Nb$_{2}$VN$_{3}$ in P$\bar{3}$m1, #164 / r²SCAN / net moment: 0.00 μB/atom
In2NbO3 in P6/mmm / r²SCAN / volume: 21.2 Å³/atom
HfV$_{2}$Zn$_{4}$ in P$\bar{6}$m2, #187 / r²SCAN / energy of formation: -0.10 eV/atom
SrMo$_{8}$O$_{12}$ in P4/mnc, #128, double counting: following, bands: r2scan, kelvin: 600 / r²SCAN+DMFT at 600 K, paramagnetic / paramagnet's gap by DMFT: 0.0 eV / mass enhancement by DMFT: 1.16 / electronic heat capacity coefficient γ by DMFT, per formula unit: 21.5 mJ/(mol K²) / paramagnet's largest lasting local moment along one axis by DMFT: 0.16 μB / largest instantaneous local moment along one axis by DMFT: 1.68 μB
Al$_{2}$SnSi$_{2}$ in P3, #143 / r²SCAN / energy of formation: 0.11 eV/atom
Ba$_{2}$MoSnAs$_{4}$ in P2$_{1}$/m, #11 / r²SCAN / energy of formation: -0.68 eV/atom
Al17O21N3 in P1 / r²SCAN / bulk modulus: 223 GPa
FeSc3O6 in C2/c / r²SCAN+U / density: 4.13 g/cm³ / energy above competing phases: 24 meV/atom
Zr2SbP in P63/mmc / r²SCAN / bulk modulus: 121 GPa
AgAuS in P2$_{1}$/m, #11 / HSE06 / calculated least direct gap: 0.85 eV
Cu4I3Br in Cm / the RPA on formation and cohesion (on r²SCAN's orbitals) / cohesive energy by the RPA: 2.50 eV per atom / formation energy by the RPA: -0.29 eV per atom
NaVSe$_{2}$ in R$\bar{3}$m, #166 / r²SCAN+rVV10 (remark: the magnetic order is undecided) / net moment: 0.50 μB/atom
CaReO$_{3}$ in Pnma, #62 / r²SCAN / density: 7.78 g/cm³ / energy above competing phases: 44 meV/atom / cohesive energy: 5.94 eV/atom
Mg2Sc3TiS8 in R-3m, (10-11) surface / r²SCAN / surface energy: 0.84 J/m2
Ti$_{4}$Si in R$\bar{3}$m, #166 / r²SCAN / net moment: 0.00 μB/atom
CaBiFeO$_{4}$ in P2$_{1}$/c, #14 / r²SCAN+U / density: 5.68 g/cm³ / energy above competing phases: 29 meV/atom